Simulation summary

compound; case; functional; remark; energy of the uncleaved crystal above the bulk monoclinic phase (space group P21/c) [meV per cation]
freestanding Hf0.5Zr0.5O2 membrane with (001) faces and 2 cation layers, derived from the monoclinic P21/c polymorph; alternating Hf/Zr planes, optimized in-plane lattice constants, areas from the as-cut cell, no adsorbates; LDA on r2SCAN+rVV10 geometries; not checked against measurements; 0.3
free-standing ZrO2 slab (parent phase: polar orthorhombic Pca21, orientation: (011), cation layers: 8); polar axis [001], HCl-covered surfaces (3 HCl/38 Å² each); one-shot HSE06 on r2SCAN+rVV10 orbitals and geometries; not checked against measurements; 62.4
free-standing HfO2 slab (parent phase: tetragonal P42/nmc, orientation: (101), cation layers: 5); orientation given for a 3.6 × 3.6 × 5.2 Å bulk cell, each surface carrying 3 adsorbed H2O per 45 Å²; r2SCAN on r2SCAN+rVV10 geometries; not checked against measurements; 147.5